Simulation summary

tetragonal AlTi [P4/mmm, #123], V_Ti–He complex, He coordinated by 4 Ti and 8 Al by r²SCAN (remark: run without spin, though r2SCAN would give the crystal moments) => shortest helium-titanium distance 2.79 Å, shortest helium-aluminum distance 2.87 Å, He offset from the closest perfect-lattice Ti position (a vacancy) 0.00 Å
near-interface Ge dangling bond backed by three Ge, Al<sub>2</sub>O<sub>3</sub> on Ge(001), 0.7 Å into the Ge from interface 1, the upper (001) face of Ge against Al2O3, total charge 0, reaction: Ge-H + H′2 → Ge-H′ + HH′ by HSE06 (remark: one path at one site in one model; an end point may not be fully relaxed; more than one step, with one saddle converged; the path dips below its start; HSE06 and r2SCAN have different tops; not checked against measurements) => forward barrier height 0.24 eV
4H-SiC [P63mc], Cl on C's site next to Ti on Si's site, in its lowest form at each charge by HSE06 (remark: the spin is unsure; not checked against measurements) => Fermi level above E<sub>V</sub> at which the stable charge state changes between +2 and +1, for a hydrostatic volume change of -1.5% 2.203 eV, Fermi level above E<sub>V</sub> at which the stable charge state changes between +2 and +1, for a hydrostatic volume change of +1.5% 2.143 eV, (+2/+1) charge transition level above the VBM at -2% biaxial strain in the (001) plane 2.143 eV, (+2/+1) charge transition level above the VBM at +2% biaxial strain in the (001) plane 1.998 eV, defect level E(+2/+1) − E<sub>v</sub> in the most stable orientation, uniaxially stressed along [100] to -1% strain 2.107 eV, defect level E(+2/+1) − E<sub>v</sub> in the most stable orientation, uniaxially stressed along [100] to +1% strain 2.118 eV
nickel at the symmetric [1-10] tilt boundary Σ3 (112) of fcc aluminum, interstitial impurity, 1.28 impurity atoms per nm² by LAK + Landauer transport (remark: the same calculation in r2SCAN missed its lab check on pure metals' clean boundaries; the solute changed the boundary's structure; may not be converged) => change in specific resistance relative to the clean grain boundary 0.089 fΩ m², Sharvin-corrected specific resistance 0.440 fΩ m², R̄ 37.9 %, Landauer–Büttiker conductance per unit area 0.8619 ×10¹⁵ S/m²
amorphous oxide with a metal composition of In:Ga:Zn = 1:1:4, O atom (bonded to 2 Ga and 2 Zn; 3.58 Å from the defect) at interstitial H (charge +1; as a hydroxyl; nearest metals Zn at 2.4 Å, Ga at 2.4 Å, Zn at 2.6 Å, In at 2.7 Å and Ga at 2.8 Å) by LAK on r²SCAN geometries (remark: such values missed their lab check; a learned potential made the glass; includes a lasting rearrangement of the glass) => ¹⁷O NMR quadrupolar coupling parameter C_Q 1.79 MHz
non-crystalline In<sub>2</sub>O<sub>3</sub>, O atom (of a hydroxyl; neighbours In at 2.19 Å (which has 6 O), In at 2.32 Å (6 O), In at 2.43 Å (7 O); H at 0.976 Å; 0.98 Å from the defect) at interstitial H (charge +1; as a hydroxyl; nearest metals In at 2.4 Å, In at 2.7 Å, In at 2.7 Å, In at 2.8 Å and In at 2.8 Å) by HSE06 on r²SCAN geometries (remark: such values missed their lab check; a learned potential made the glass) => ¹⁷O NMR quadrupolar coupling parameter C_Q -5.27 MHz, asymmetry parameter of the nuclear quadrupole interaction 0.69
Cl at the Σ9 (114)[1-10] symmetric tilt grain boundary in bcc W, one solute atom per 0.85 nm² by r²SCAN (remark: this method missed its lab check) => solute binding energy at the most stable site relative to a substitutional site in bulk W, negative if bound -3.21 eV
amorphous InGaZnO<sub>4</sub> with a low mass density of 4.75 g cm⁻³, O atom (bonded to 1 In and 2 Ga; 3.21 Å from the defect) at an O vacancy holding two H (charge 0; as two H on metals; the missing O was bonded to 1 In and 3 Zn; nearest metals Zn at 1.8 Å, In at 1.9 Å, Zn at 2.0 Å, Zn at 3.2 Å and Zn at 3.2 Å) by r²SCAN (remark: such values missed their lab check; a learned potential made the glass; includes a lasting rearrangement of the glass) => ¹⁷O NMR quadrupolar coupling parameter C_Q 5.71 MHz, asymmetry parameter of the nuclear quadrupole interaction 0.35
gaseous RhBr4, name: rhodium tetrabromide by G0W0@ωB97X-D3(BJ)//ωB97X-D3(BJ) (remark: not checked against measurements) => BE of occupied level 7 (levels counted from the highest, degeneracies grouped) 11.3 eV, BE of occupied level 8 (levels counted from the highest, degeneracies grouped) 11.6 eV, BE of occupied level 9 (levels counted from the highest, degeneracies grouped) 11.9 eV, BE of occupied level 10 (levels counted from the highest, degeneracies grouped) 12.2 eV, BE of occupied level 11 (levels counted from the highest, degeneracies grouped) 12.8 eV, BE of occupied level 12 (levels counted from the highest, degeneracies grouped) 13.2 eV
outward diffusion of H at the TiN(100) surface, most weakly bound atom of a 9.8 atoms/nm² H adlayer (7 per cell), the rest remaining adsorbed, from its most stable site at a depth of 2.15–4.3 Å to its most stable subsurface site within 2.15 Å of the surface by RPBE on rescaled rev-vdW-DF2 geometries (remark: not checked against measurements) => overall classical barrier height (ZPE excluded) 0.40 eV
gas-phase protonolysis TS for TiBr<sub>3</sub>I + HI → TiBr<sub>2</sub>I<sub>2</sub> + HBr, singlet PES by ωB97X-D3(BJ) => H···Br separation in the nascent bond 1.74 Å, Mayer bond index for the forming H-Br bond 0.39
Si(100)-(2×1) fully covered by NH<sub>2</sub>–Si–Si–H dimers, all oriented the same way within the row, etch step (*Si)2(*SiH)Si(NH2) + HBr(g) → (*Si)2(*SiH)SiBr + NH3(g) (HBr replacing NH2), 1.18 nm² supercell by transition-state theory on HSE06-D3(BJ)//r²SCAN+rVV10 with a CCSD(T) cluster correction (remark: r2SCAN+rVV10 missed its lab check on barriers; a higher saddle may lie on the way; a lower path may exist; the saddle covers only a later part of the step) => log10 of the rate constant in s⁻¹ for passage from the adsorbed state through the TS at 25 °C 5.9, log10 of the rate constant in s⁻¹ for passage from the adsorbed state through the TS at 250 °C 9.2, log10 of the rate constant in s⁻¹ for passage from the adsorbed state through the TS at 600 °C 11.1
monoclinic P21/c ZrO<sub>2</sub> co-doped with Zn (6.25%) and W (6.25%) on the cation sublattice, zero stress, one Zr<sub>28</sub>Zn<sub>2</sub>W<sub>2</sub>O<sub>64</sub> special quasirandom structure (SQS) by LDA (remark: not checked against measurements) => ε<sub>∞</sub> (mean) 5.46
hydroxylated α-cristobalite SiO<sub>2</sub>(101) (single silanols, 4.9 OH/nm²), band of the Si-O stretch of OH bonded to Si (mixed with the bend of OH bonded to Si; motion of the slab's own bonds; 5 modes per cell) at the reacting site before the step O-H* + Ru(EtCp)(dmpd) → O-Ru(dmpd)* + EtCpH (dmpd = 2,4-dimethylpentadienyl), 1.6 nm² supercell by r²SCAN+rVV10 => average length of the stretching bonds 1.630 Å, Cartesian interatomic force constant along the bond 26.4 eV/Å², relative weight of the specified vibration in the band 51 %
A-type La<sub>2</sub>O<sub>3</sub>, carbon incorporated on the lanthanum sublattice, μ<sub>tot</sub>(q = +1) = 0 μB, μ<sub>tot</sub>(q = 0) = 1 μB by DD-r²SCAN (remark: one charge is never the lowest (negative U); such values missed their lab check) => optical ionization energy (vertical) for electron detrapping from charge 0 1.97 eV
gaseous RuCp(SiH3)(CO)2, name: dicarbonyl(cyclopentadienyl)(silyl)ruthenium by binary-encounter-Bethe (BEB) theory on G0W0 levels//ωB97X-D3(BJ) (remark: not checked against measurements) => ⟨σ<sub>ion</sub> v⟩ for Maxwellian electrons at kT_e = 2 eV 9.6e-16 m³/s, ⟨σ<sub>ion</sub> v⟩ for Maxwellian electrons at kT_e = 3 eV 6.8e-15 m³/s, ⟨σ<sub>ion</sub> v⟩ for Maxwellian electrons at kT_e = 5 eV 4e-14 m³/s, ⟨σ<sub>ion</sub> v⟩ for Maxwellian electrons at kT_e = 10 eV 2e-13 m³/s